Computed values

Fe₂Co₂Ge, slab model of the (0001) surface, thickness: approx. 12 Å, indexing: ordered cell, substitution: Ru for outermost Fe
functional: PBEsol
calculated electronic band gap: 0.00 eV

ordered Si₀.₅Sn₀.₅(100) in Pmna, no. 53, hydrogen-terminated film, 6.3 Å thick
functional: HSEsol+SOC
calculated electronic band gap: 1.59 eV

InBP₂(112̄0) in P3m1, no. 156, 5.4 Å thick layer
functional: r2SCAN
calculated electronic band gap: 0.28 eV

Mg₄CuZn, slab model of the (100) surface, about 13 Å thick, with calcium in place of the outermost magnesium
functional: optPBE-vdW
calculated electronic band gap: 0.00 eV

Ga₂Al₂Te₅Se in P1, no. 1
functional: sX-LDA
calculated electronic band gap: 1.15 eV

TiTaC₂(101̄0) in P3̄m1, no. 164, 8.9 Å thick layer
functional: MS-PBEl
calculated electronic band gap: 0.00 eV

NiBi3 in Pnma, (010) surface, 8.2 Å film
functional: HSE06
calculated electronic band gap: 0.00 eV
observed: bulk NiBi3 (orthorhombic, Pnma): band gap 0 eV (a metal, no gap)

PtAg3 in C2/m
functional: HSE06
calculated electronic band gap: 0.00 eV